First-principles data

Within DFT-PBEsol, Zr migration along the hcp Ru (11$\bar{2}$2)[1$\bar{1}$00] symmetric tilt GB (remark: the same calculation in r2SCAN missed its lab check) is found to have a Zr–V pair migration energy along [1$\bar{1}$00] (Ru sites) of 2.91 eV and a Zr–V pair migration energy along [11$\bar{2}$$\bar{3}$] (Ru sites) of 2.32 eV.